{"formula": "GaN (space group P6_3mc) doped with 6.1×10²⁰ cm⁻³ of Zn replacing 1.39% of the Ga atoms", "case": "periodically doped with neutral impurities, r2SCAN cell parameters from before doping, excluding SOC", "xc": "LAK on r2SCAN geometries", "remark": "the same calculation in HSE06 missed its lab check", "calculated change in the band gap on doping (between the host-like band edges) [eV]": -0.066}
{"formula": "4H-SiC:Sb (P63mc, [Sb] = 1.0×10²¹ cm⁻³, 2.08% of C sites)", "case": "ordered array of neutral impurities on hexagonal (h) sites, 4 nearest-neighbor Si, pure host's r2SCAN lattice, local symmetry 3m, spin-orbit coupling neglected", "xc": "TASK on r2SCAN geometries", "remark": "the same calculation in HSE06 missed its lab check; another form is close in energy, and other methods may prefer it", "calculated change in the band gap on doping (between the host-like band edges) [eV]": -0.421}